First-principles data

LaMnSbO6 [P312]; MACE-MPA-0 (machine-learned potential); lowest optical phonon at the zone centre (negative if imaginary) 107.9 cm⁻¹
rhombohedral Cd4HgSSe4 [R3m], under biaxial strain of +1.6% in the (0001) plane, other dimensions fixed; PET-MAD-S 1.6 (machine-learned potential); lowest optical phonon at the zone centre (negative if imaginary) 21.00 cm⁻¹
rhombohedral Mn3Te4 [R-3m]; r2SCAN+rVV10; volume 25.8 Å³ per atom
orthorhombic Ca2Pd4SiGeSb2 [Amm2], constrained to the Ca2Pd4SiGeAs2 lattice; hybrid DFT (HSE06); density of states within about 0.2 eV of the Fermi level 0.305 states/eV per atom
orthorhombic TlIn4Br5 [Immm]; DFT (r2SCAN); highest zone-centre vibration of the computed cell 101.2 cm⁻¹
rhombohedral AlB6N4P3 [R3m], ε_biax = +1.5% in the (0001) plane; vdW-DF-cx (remark: doubtful: the gap is so narrow that the bands may be crossed or inverted); computed smallest direct gap 1.015 eV
orthorhombic Mo3Ir2Cu3 [Amm2]; DFT (PBEsol); density of states within about 0.2 eV of the Fermi level 1.008 states/eV per atom; shear modulus (Hill average) 54.62 GPa; Young's modulus (Hill average) 152.6 GPa; Poisson's ratio (Hill average) 0.397; longitudinal speed of sound in a polycrystal 4.956 km/s; transverse speed of sound in a polycrystal 2.050 km/s
monoclinic Ge4S5Se3 [Pm]; OFR2 (remark: doubtful: the gap is so narrow that the bands may be crossed or inverted); computed smallest direct gap 0.290 eV
tetragonal SnO2 (stannic oxide) [I-4]; MACE-MPA-0 (machine-learned potential); lowest optical phonon at the zone centre (negative if imaginary) 24.61 cm⁻¹
orthorhombic InAlPAs [P222_1]; DFT (r2SCAN); energy of formation -0.52 eV per atom
Pt8NiPd [P4/m], -1.6% biaxial strain in the (001) plane; CHGNet 0.3.0 (machine-learned potential) (remark: without LO-TO splitting); top optical phonon 155 cm⁻¹
ZrNb2ReS8 [P3m1], +1.6% biaxial strain in the (0001) plane; HSE06+D3(BJ); density of states within about 0.4 eV of the Fermi level 0.303 states/eV per atom; spin polarisation near the Fermi level -34.55 %; largest spin moment on one atom 0.536 μB; energy relative to the unstrained cell 7.656 meV/atom; mean in-plane stress, positive in tension 4.050 GPa
Ga8PAs6Sb [R3m]; PET-OMat-S (machine-learned potential); energy of formation -0.30 eV per atom
CSi2 [I41/amd]; WC (remark: doubtful: it includes the strain energy of another functional's geometry); energy of formation 0.19 eV per atom
monoclinic Mg2Cd2Hg2TeS5 [C2]; hybrid DFT (HSE06); volume 26.2 Å³ per atom
ZnPb2Br5Cl [Cm]; DFT (PBEsol); static permittivity 22.2